| Crystal | Space group | Case | Functional | Result | experimental value |
|---|---|---|---|---|---|
| cesium scandium oxide (CsScO<sub>2</sub>) | #122 | - | r²SCAN+rVV10 | D<sub>calc</sub> 4.29 g cm⁻³; formation energy ΔE<sub>cp</sub> relative to the most competing phases -3 meV/atom; cohesive energy 5.64 eV atom⁻¹ | - |
| scandium hafnium nitride (ScHf<sub>3</sub>N<sub>5</sub>) | #63 | - | r²SCAN+rVV10 | D<sub>calc</sub> 10.24 g cm⁻³; formation energy ΔE<sub>cp</sub> relative to the most competing phases 21 meV/atom; cohesive energy 7.36 eV atom⁻¹ | - |
| V<sub>2</sub>Cr<sub>2</sub>CdAgSe<sub>8</sub> | #44 | - | r²SCAN+rVV10 | D<sub>calc</sub> 5.73 g cm⁻³; formation energy ΔE<sub>cp</sub> relative to the most competing phases 35 meV/atom; cohesive energy 3.87 eV atom⁻¹; Fermi-level density of states 0.37 per eV per atom | - |
| AlPO<sub>4</sub>-34 | - | - | r²SCAN | D<sub>calc</sub> 1.48 g cm⁻³; formation energy ΔE<sub>cp</sub> relative to the most competing phases 22 meV/atom; cohesive energy 5.89 eV atom⁻¹ | AlPO4 (berlinite, P3121): density = 2.618 g/cm³ (calculated from X-ray cell) |
| VRbP<sub>2</sub>O<sub>7</sub> | #14 | - | r²SCAN+U | D<sub>calc</sub> 3.42 g cm⁻³; formation energy ΔE<sub>cp</sub> relative to the most competing phases -50 meV/atom | - |
| GaAg<sub>3</sub>SiO<sub>5</sub> | #33 | - | r²SCAN | D<sub>calc</sub> 6.15 g cm⁻³; formation energy ΔE<sub>cp</sub> relative to the most competing phases 67 meV/atom; cohesive energy 4.49 eV atom⁻¹ | - |
| CuPt<sub>4</sub>Ru<sub>2</sub>Mn<sub>4</sub>Li | #123 | - | r²SCAN | D<sub>calc</sub> 12.71 g cm⁻³; formation energy ΔE<sub>cp</sub> relative to the most competing phases 243 meV/atom; cohesive energy 4.76 eV atom⁻¹; Fermi-level density of states 0.63 per eV per atom | - |
| strontium yttrium selenide (Sr<sub>2</sub>Y<sub>2</sub>Se<sub>5</sub>) | #12 | no spin | r²SCAN | D<sub>calc</sub> 4.61 g cm⁻³; cohesive energy 4.96 eV atom⁻¹ | - |
| BaFe<sub>2</sub>O<sub>3</sub>(OH)<sub>2</sub>·9H<sub>2</sub>O | #2 | - | r²SCAN+U+rVV10 | D<sub>calc</sub> 2.52 g cm⁻³; formation energy ΔE<sub>cp</sub> relative to the most competing phases 42 meV/atom | - |
| CTeO<sub>5</sub> | #129 | - | r²SCAN+rVV10 | D<sub>calc</sub> 3.70 g cm⁻³; formation energy ΔE<sub>cp</sub> relative to the most competing phases 332 meV/atom; cohesive energy 4.33 eV atom⁻¹; Fermi-level density of states 0.11 per eV per atom | - |
| MoGa2As4 | I-4 | - | r²SCAN | D<sub>calc</sub> 5.27 g cm⁻³; cohesive energy 3.16 eV atom⁻¹; Fermi-level density of states 0.294 per eV per atom | - |
| aluminum molybdenum oxide (AlMo<sub>3</sub>O<sub>6</sub>) | #2 | - | r²SCAN | D<sub>calc</sub> 6.50 g cm⁻³; formation energy ΔE<sub>cp</sub> relative to the most competing phases 140 meV/atom; cohesive energy 5.86 eV atom⁻¹ | - |
| Mg2SiO4 | Cmc21 | - | r²SCAN | D<sub>calc</sub> 3.85 g cm⁻³; formation energy ΔE<sub>cp</sub> relative to the most competing phases 208 meV/atom; cohesive energy 5.65 eV atom⁻¹ | Mg2SiO4 (forsterite, Pnma): density = 3.22 g/cm³ (specific gravity) |
| lanthanum ytterbium telluride (La<sub>2</sub>Yb<sub>2</sub>Te<sub>5</sub>) | #12 | - | r²SCAN+rVV10 | D<sub>calc</sub> 6.49 g cm⁻³; formation energy ΔE<sub>cp</sub> relative to the most competing phases 52 meV/atom; cohesive energy 4.64 eV atom⁻¹; Fermi-level density of states 0.44 per eV per atom | - |
| bismuth nickel oxide (BiNiO<sub>3</sub>) | #2 | - | r²SCAN+U | D<sub>calc</sub> 8.87 g cm⁻³; formation energy ΔE<sub>cp</sub> relative to the most competing phases 26 meV/atom | - |
| GdO | F-43m | - | r²SCAN | D<sub>calc</sub> 7.49 g cm⁻³; cohesive energy 6.33 eV atom⁻¹ | - |
| strontium tungsten oxide (SrW<sub>2</sub>O<sub>7</sub>) | #2 | - | r²SCAN | D<sub>calc</sub> 6.17 g cm⁻³; formation energy ΔE<sub>cp</sub> relative to the most competing phases 58 meV/atom; cohesive energy 6.36 eV atom⁻¹ | - |
| chromium nitride (Cr<sub>7</sub>N) | #12 | - | r²SCAN | D<sub>calc</sub> 6.32 g cm⁻³; formation energy ΔE<sub>cp</sub> relative to the most competing phases 121 meV/atom; cohesive energy 3.74 eV atom⁻¹; Fermi-level density of states 0.17 per eV per atom | - |
| barium iron chromium oxide (Ba<sub>2</sub>FeCrO<sub>5</sub>) | #8 | - | r²SCAN+U | D<sub>calc</sub> 5.46 g cm⁻³; formation energy ΔE<sub>cp</sub> relative to the most competing phases -19 meV/atom | - |
| BeH(BH4) | I212121 | - | r²SCAN | D<sub>calc</sub> 0.68 g cm⁻³; formation energy ΔE<sub>cp</sub> relative to the most competing phases 19 meV/atom; cohesive energy 3.20 eV atom⁻¹ | - |
| Ni<sub>10</sub>Ge<sub>3</sub>O<sub>16</sub> | #166 | - | r²SCAN+U | D<sub>calc</sub> 6.18 g cm⁻³ | - |
| scandium germanide (Sc<sub>3</sub>Ge<sub>2</sub>) | #160 | - | r²SCAN | D<sub>calc</sub> 4.66 g cm⁻³; formation energy ΔE<sub>cp</sub> relative to the most competing phases 37 meV/atom; cohesive energy 4.85 eV atom⁻¹; Fermi-level density of states 0.53 per eV per atom | - |
| Al2RhO5 | C2/c | - | r²SCAN | D<sub>calc</sub> 5.20 g cm⁻³; formation energy ΔE<sub>cp</sub> relative to the most competing phases 70 meV/atom; cohesive energy 5.71 eV atom⁻¹ | - |
| titanium nitride (Ti<sub>9</sub>N) | #12 | - | r²SCAN | D<sub>calc</sub> 4.62 g cm⁻³; formation energy ΔE<sub>cp</sub> relative to the most competing phases 36 meV/atom; cohesive energy 5.10 eV atom⁻¹; Fermi-level density of states 0.79 per eV per atom | - |